{"formula": "aqueous cleavage of the Si-H bond in SiH(NH2)2-H (cluster model of H-rich nitride or polysilazane) by HF2⁻", "case": "3 additional H2O treated explicitly, etchant at 1 mol dm⁻³, associative route as a second alternative to the lowest found", "xc": "ωB97M-V/C-PCM//B3LYP-D4", "remark": "this method missed its lab check", "Gibbs energy barrier at 25 °C (largest rise from the reactants or any minimum reached first) [kJ/mol]": 103.4}
{"formula": "breaking of the Ge-Si bond in a cluster model of SiGe, GeH(SiH3)(OH)-SiH3, by HF with H3O⁺ participation in the aqueous phase", "case": "direct mechanism with no adduct intermediate, 3 additional explicit waters, preformed etchant complex at 1 mol/L", "xc": "ωB97M-V/C-PCM//B3LYP-D4", "remark": "this method missed its lab check; ωB97M-V's barriers for Ge and SiGe are far above those from measured etch rates", "Gibbs energy barrier at 25 °C (largest rise from the reactants or any minimum reached first) [kJ/mol]": 168.3, "log10 of the Eyring rate per bond in s⁻¹ (25 °C, 1 mol/L of preassociated etchant)": -16.7}
{"formula": "the aqueous cleavage of the Ge-Ge bond of GeH3-GeH3 (a cluster model of germanium) by water (helped by NH3)", "case": "3 further explicit waters, etchant at 1 mol/L, direct path with no adduct", "xc": "ωB97M-V/SMD//B3LYP-D4", "remark": "this method missed its lab check; ωB97M-V's barriers for Ge and SiGe are far above those from measured etch rates", "Gibbs energy barrier at 25 °C (largest rise from the reactants or any minimum reached first) [kJ/mol]": 139.0, "log10 of the Eyring rate per bond in s⁻¹ (25 °C, 1 mol/L of etchant)": -11.6, "log10 of the second-order Eyring rate constant per bond in L mol⁻¹ s⁻¹ (25 °C, dilute limit)": -11.6}
{"formula": "the aqueous cleavage of the Si-O bond of Si(CH3)(OH)2-OSiH3 (a cluster model of a low-k organosilicate) by acetic acid", "case": "3 further explicit waters, etchant at 1 mol/L, associative path", "xc": "ωB97M-V/SMD//B3LYP-D4", "remark": "this method missed its lab check", "Gibbs energy barrier at 25 °C (largest rise from the reactants or any minimum reached first) [kJ/mol]": 82.0, "log10 of the Eyring rate per bond in s⁻¹ (25 °C, 1 mol/L of etchant)": -1.6, "log10 of the second-order Eyring rate constant per bond in L mol⁻¹ s⁻¹ (25 °C, dilute limit)": -1.6}
{"formula": "HF-mediated Si–N bond cleavage in the SiF3-NHSi(NH2)3 cluster model of SiN_x in water", "case": "3 added explicit waters, c(etchant) = 1 mol/L, along the associative path", "xc": "LC-ωPBE-D3(BJ)/SMD//B3LYP-D4", "remark": "this method missed its lab check; another path, with a much lower barrier, may be taken instead; ωB97M-V's Si-N barriers are far below those from measured etch rates", "Gibbs energy barrier at 25 °C (largest rise from the reactants or any minimum reached first) [kJ/mol]": 44.1, "log10 of the Eyring rate per bond in s⁻¹ (25 °C, 1 mol/L of etchant)": 5.1}
{"formula": "aqueous Si-O scission with H3PO4 as the etching species (SiF3-OSiH3 cluster for SiO2)", "case": "1 extra explicit H2O, 1 M etchant, associative mechanism", "xc": "r2SCAN-D4/SMD//B3LYP-D4", "remark": "this method missed its lab check", "Gibbs energy barrier at 25 °C (largest rise from the reactants or any minimum reached first) [kJ/mol]": 55.6, "log10 of the Eyring rate per bond in s⁻¹ (25 °C, 1 mol/L of etchant)": 3.1}
{"formula": "aqueous cleavage of the Si-Sb bond of SiH2(OH)-SbH2 (a cluster model of antimony-doped silicon) by water (helped by NH3)", "case": "3 additional explicit waters, etchant concentration 1 mol/L, direct mechanism with no adduct formation, alternative to the lowest-energy path located", "xc": "ωB97M-V/SMD//B3LYP-D4", "remark": "this method missed its lab check", "Gibbs energy barrier at 25 °C (largest rise from the reactants or any minimum reached first) [kJ/mol]": 58.4}
{"formula": "the aqueous oxidation of the Si-Ge bond of Si(GeH3)(OH)F-GeH3 (a cluster model of SiGe) by HO2⁻", "case": "3 further explicit waters, etchant at 1 mol/L, multistep oxidation", "xc": "LC-ωPBE-D3(BJ)/SMD//B3LYP-D4", "remark": "this method missed its lab check; ωB97M-V's barriers for Ge and SiGe are far above those from measured etch rates", "Gibbs energy barrier at 25 °C (largest rise from the reactants or any minimum reached first) [kJ/mol]": 69.9, "log10 of the Eyring rate per bond in s⁻¹ (25 °C, 1 mol/L of etchant)": 0.5}
{"formula": "oxidation of the Si–H bond in SiH2(OH)-H by H2O2 in aqueous solution", "case": "3 additional explicit waters, etchant concentration 1 mol L⁻¹, via a stepwise oxidation mechanism, not the lowest route located", "xc": "DLPNO-CCSD(T)/CBS//B3LYP-D4 plus ωB97M-V/SMD solvation", "remark": "this method missed its lab check", "Gibbs energy barrier at 25 °C (largest rise from the reactants or any minimum reached first) [kJ/mol]": 125.5}
{"formula": "aqueous Y-O scission with HCl as the etching species (Y(OH)2(H2O)-OY(OH)2(H2O) cluster for Y2O3)", "case": "extra explicit H2O: 3, etchant: 1 mol/L, preassociated, pathway: metal binds incoming ligand first", "xc": "r2SCAN-D4/SMD//B3LYP-D4", "remark": "this method missed its lab check; the metal has fewer neighbors than in many solids, so may react far more easily than its film; the metal may hold too few waters; ωB97M-V's barriers on metals are below measured ones; forms with a further bridge, which can be much lower, were left out", "Gibbs energy barrier at 25 °C (largest rise from the reactants or any minimum reached first) [kJ/mol]": 41.5, "log10 of the Eyring rate per bond in s⁻¹ (25 °C, 1 mol/L of preassociated etchant)": 5.5}
{"formula": "the aqueous cleavage of the V-O bond of VO(OH)2-OVO(OH)2 (a cluster model of V2O5) by HCl", "case": "3 further explicit waters, etchant at 1 mol/L, its parts already together, a path on which the metal first binds the new group", "xc": "ωB97M-V/SMD//B3LYP-D4", "remark": "this method missed its lab check; the metal has fewer neighbors than in many solids, so may react far more easily than its film; the metal may hold too few waters; ωB97M-V's barriers on metals are below measured ones; forms with a further bridge, which can be much lower, were left out", "Gibbs energy barrier at 25 °C (largest rise from the reactants or any minimum reached first) [kJ/mol]": 47.7, "log10 of the Eyring rate per bond in s⁻¹ (25 °C, 1 mol/L of preassociated etchant)": 4.4}
{"formula": "O–O-preserving pathway for Nb–N cleavage by H2O2(aq) in a NbO(OH)2-NHNbO(OH)2 cluster representing the oxidized surface of niobium nitride", "case": "with 3 more explicit water molecules and 1 mol dm⁻³ etchant, entering group attaches to the metal first, not the most favourable route found", "xc": "ωB97M-V/C-PCM//B3LYP-D4", "remark": "this method missed its lab check; the metal has fewer neighbors than in many solids, so may react far more easily than its film; the metal may hold too few waters; ωB97M-V's barriers on metals are below measured ones; forms with a further bridge, which can be much lower, were left out", "Gibbs energy barrier at 25 °C (largest rise from the reactants or any minimum reached first) [kJ/mol]": 36.3}
{"formula": "aqueous cleavage of the In-O bond of In(OH)2(H2O)-OGa(OH)2(H2O) (a cluster model of an oxide of In, Ga, Zn or Sn, such as IGZO or ITO) by HCl", "case": "extra explicit H2O: 3, etchant: 1 mol/L, preassociated, pathway: metal binds incoming ligand first", "xc": "PBE0-D3(BJ)/SMD//B3LYP-D4", "remark": "this method missed its lab check; the metal has fewer neighbors than in many solids, so may react far more easily than its film; the metal may hold too few waters; ωB97M-V's barriers on metals are below measured ones; forms with a further bridge, which can be much lower, were left out", "Gibbs energy barrier at 25 °C (largest rise from the reactants or any minimum reached first) [kJ/mol]": 30.3, "log10 of the Eyring rate per bond in s⁻¹ (25 °C, 1 mol/L of preassociated etchant)": 7.5}
{"formula": "Ge-H bond oxidation of GeH3-H by H2O2/HCl in water", "case": "concerted oxidation pathway, 3 extra explicit waters, 1 mol L⁻¹ pre-associated etchant", "xc": "ωB97M-V/C-PCM//B3LYP-D4", "remark": "this method missed its lab check; B3LYP-D4 and ωB97M-V disagree, so the saddle may be misplaced; probably too high, as this functional overestimates saddles with a long O-O bond; ωB97M-V's barriers for Ge and SiGe are far above those from measured etch rates", "Gibbs energy barrier at 25 °C (largest rise from the reactants or any minimum reached first) [kJ/mol]": 135.0, "log10 of the Eyring rate per bond in s⁻¹ (25 °C, 1 mol/L of preassociated etchant)": -10.9}
{"formula": "the aqueous cleavage of the Ge-N bond of GeF3-NH2 (a cluster model of the oxidised surface of a nitride of Ge) by HF2⁻", "case": "3 further explicit waters, etchant at 1 mol/L, associative path", "xc": "LC-ωPBE-D3(BJ)/SMD//B3LYP-D4", "remark": "this method missed its lab check; another path, with a much lower barrier, may be taken instead", "Gibbs energy barrier at 25 °C (largest rise from the reactants or any minimum reached first) [kJ/mol]": 72.1, "log10 of the Eyring rate per bond in s⁻¹ (25 °C, 1 mol/L of etchant)": 0.2}
{"formula": "aqueous cleavage of the Ge-O bond of Ge(GeH3)3-OH (a cluster model of germanium) by OH⁻", "case": "3 added explicit waters, c(etchant) = 1 mol/L, along the associative path", "xc": "LC-ωPBE-D3(BJ)/SMD//B3LYP-D4", "remark": "this method missed its lab check; rough, as its top isn't a saddle", "Gibbs energy barrier at 25 °C (largest rise from the reactants or any minimum reached first) [kJ/mol]": 40.4, "log10 of the Eyring rate per bond in s⁻¹ (25 °C, 1 mol/L of etchant)": 5.7}
{"formula": "breaking of the Ge-Si bond in a cluster model of SiGe, Ge(SiH3)3-SiH3, by HF with H3O⁺ participation in the aqueous phase", "case": "direct mechanism with no adduct intermediate, 3 additional explicit waters, preformed etchant complex at 1 mol/L", "xc": "r2SCAN-D4/SMD//B3LYP-D4", "remark": "this method missed its lab check; a lower path may exist; ωB97M-V's barriers for Ge and SiGe are far above those from measured etch rates", "Gibbs energy barrier at 25 °C (largest rise from the reactants or any minimum reached first) [kJ/mol]": 194.0, "log10 of the Eyring rate per bond in s⁻¹ (25 °C, 1 mol/L of preassociated etchant)": -21.2}
{"formula": "aqueous Ge–Ge hydrolysis of the germanium model cluster GeH2(GeH3)–GeH3", "case": "direct mechanism in pure water, no adduct, 6 extra explicit H2O, alternative to the lowest-energy path found", "xc": "PBE0-D3(BJ)/SMD//B3LYP-D4", "remark": "this method missed its lab check; ωB97M-V's barriers for Ge and SiGe are far above those from measured etch rates", "Gibbs energy barrier at 25 °C (largest rise from the reactants or any minimum reached first) [kJ/mol]": 164.9}
{"formula": "aqueous-phase Si–N bond scission in the SiCN cluster model Si(CH3)(NH2)2-NHSiH3 by HO2⁻ without O–O cleavage in the anion", "case": "3 added explicit waters, c(etchant) = 1 mol/L, along the associative path", "xc": "LC-ωPBE-D3(BJ)/SMD//B3LYP-D4", "remark": "this method missed its lab check; ωB97M-V's Si-N barriers are far below those from measured etch rates", "Gibbs energy barrier at 25 °C (largest rise from the reactants or any minimum reached first) [kJ/mol]": 65.9, "log10 of the Eyring rate per bond in s⁻¹ (25 °C, 1 mol/L of etchant)": 1.2}
{"formula": "Si–Si bond rupture in aqueous medium with HF as the etching species (silicon represented by the cluster SiH2(SiH3)–SiH3)", "case": "1 extra explicit H2O, 1 M etchant, associative mechanism", "xc": "LC-ωPBE-D3(BJ)/SMD//B3LYP-D4", "remark": "this method missed its lab check", "Gibbs energy barrier at 25 °C (largest rise from the reactants or any minimum reached first) [kJ/mol]": 162.5, "log10 of the Eyring rate per bond in s⁻¹ (25 °C, 1 mol/L of etchant)": -15.7}
{"formula": "hydrolytic cleavage of the indium–phosphorus bond of the InP model compound In(OH)2(H2O)-PH2 by H2O in an aqueous medium", "case": "no explicit water beyond the model, etchant concentration 1 mol·L⁻¹, hydrolysis mechanism", "xc": "LC-ωPBE-D3(BJ)/SMD//B3LYP-D4", "remark": "this method missed its lab check; the metal has fewer neighbors than in many solids, so may react far more easily than its film; the metal may hold too few waters; ωB97M-V's barriers on metals are below measured ones", "Gibbs energy barrier at 25 °C (largest rise from the reactants or any minimum reached first) [kJ/mol]": 94.0, "log10 of the Eyring rate per bond in s⁻¹ (25 °C, in pure water)": -3.7}
{"formula": "aqueous-phase attack of H2O on the oxide of SiGe (modeled by the Ge(OH)F2-OSiH3 cluster) with rupture of the Ge–O bond", "case": "model with 3 extra explicit waters, reacting associatively in pure water", "xc": "r2SCAN-D4/SMD//B3LYP-D4", "remark": "this method missed its lab check", "Gibbs energy barrier at 25 °C (largest rise from the reactants or any minimum reached first, even off the path) [kJ/mol]": 32.6, "log10 of the Eyring rate per bond in s⁻¹ (25 °C, in pure water)": 7.1}
{"formula": "aqueous cleavage of the Si-C bond of Si(OH)3-C2H5 (a cluster model of a low-k film, as made or after a plasma) by acid hydrolysis with H3O⁺", "case": "3 additional explicit waters, etchant concentration 1 mol/L, direct mechanism with no adduct formation, alternative to the lowest-energy path located", "xc": "LC-ωPBE-D3(BJ)/SMD//B3LYP-D4", "remark": "this method missed its lab check; probably too high, as the hydronium must stay beside the bond", "Gibbs energy barrier at 25 °C (largest rise from the reactants or any minimum reached first) [kJ/mol]": 200.1}
{"formula": "aqueous-phase HF plus H3O⁺ step cleaving the Ge-Ge bond of GeH(GeH3)2-GeH3 (cluster representation of germanium)", "case": "dissociative (D) path, 3 added explicit waters, 1 M preassembled etchant", "xc": "ωB97M-V/SMD//B3LYP-D4", "remark": "this method missed its lab check; ωB97M-V's barriers for Ge and SiGe are far above those from measured etch rates", "Gibbs energy barrier at 25 °C (largest rise from the reactants or any minimum reached first) [kJ/mol]": 173.4, "log10 of the Eyring rate per bond in s⁻¹ (25 °C, 1 mol/L of preassociated etchant)": -17.6}